First-principles data

FeAs2O [Pmc2_1]
functional: r2SCAN+rVV10
m_h* along b: 2.7 mₑ
a-axis hole effective mass: 3.4 mₑ
hole effective mass along [001]: 6.2 mₑ

NaAgCl4 [P2_1/c]
functional: r2SCAN+rVV10
valence-band hole effective mass at an angle of 13° to c: 1.7 mₑ
hole mass 13° off the bc-plane normal: 4.3 mₑ
m_h* along b: 6.1 mₑ

LaAcCuO4 [I4mm]
functional: r²SCAN
m* of holes parallel to the (001) plane: 1.5 mₑ
hole effective mass along [001]: 2.6 mₑ

KNi2(SeO4)2(OH)·H2O [Cm]
functional: r2SCAN+U
a-axis hole effective mass: 3.2 mₑ
m_h* along b: 3.6 mₑ